{"formula": "cubic ZnCdNi₄O₈", "sg": "F4̄3m", "xc": "PBEsol", "near-Fermi-level density of states (DOS, window half-width ≈ 0.4 eV) [states/eV per atom]": 0.529, "near-EF spin polarization [%]": 77.72, "highest spin magnetic moment among all atomic sites [μB]": 0.741}
{"formula": "orthorhombic SnSi₂Ge₃ (010)", "sg": "Imm2", "case": "slab thickness 18.2 Å, H-passivated", "xc": "r²SCAN", "nucleus-to-nucleus film thickness excluding hydrogen atoms [angstrom]": 16.36, "d_min (non-H atoms only) [angstrom]": 2.384}